## MnFe3PtNi3(100) surface (Imm2, #44), 8.9 Å film
MACE-MPA-0 (machine-learned potential) results
surface energy σ: 2.26 J m-2

## BaIr4Ge6 (I-42m)
r2SCAN meta-GGA results
DOS near E_F (about ±0.4 eV): 0.218 states/eV per atom

## indium metal(001) surface (P4132, #213), 6.0 Å film
r2SCAN+rVV10 results
WF: 4.06 eV
experimental value: In (tetragonal, I4/mmm): work function 4.12 eV

## HfTaV2S8 (P2/m, #10), atomically thin sheet, 1 layer
HSE06+D3(BJ) results
calculated band gap: 0.00 eV

## pyrite-type rhodium(IV) oxide(110) surface, 6.8 Å film
mBEEF results
DOS near E_F (about ±0.2 eV): 0.672 states/eV per atom

## MgIrP (P21/c, #14), Pt dopant on an Ir site, 1 in 8
DFT-LDA results
DOS near E_F (about ±0.4 eV): 0.233 states/eV per atom

## Mg7In2Ga2(100) surface (C2/m, #12), 10.3 Å film
DFT (PBEsol) results
surface energy σ: 0.79 J m-2

## La3Rh2PtSn3 (P31m), neutral Pt-on-Rh antisite, 27-atom cell, from the pure elements
BEEF-vdW results
remark: doubtful: it includes the strain energy of another functional's geometry
defect formation energy: -0.63 eV

## BeZnGe2As4 (I-4, #82)
HSE06 hybrid DFT results
calculated band gap: 1.32 eV

## Y2Cu2Ga(110) surface (Cmmm, #65), 11.6 Å film
vdW-DF results
remark: doubtful: it includes the strain energy of another functional's geometry
surface energy σ: 1.37 J m-2

## alpha-strontium carbodiimide, Ge dopant on a N site (site 1 of 2), 1 in 16
r2SCAN meta-GGA results
net spin magnetic moment per cell: 1 Bohr magnetons
largest atomic spin magnetic moment: 0.105 Bohr magnetons

## SrAu4ZnIn, (100) slab, about 7 Å thick, with Cu for the outermost Au
HISS results
calculated band gap: 0.00 eV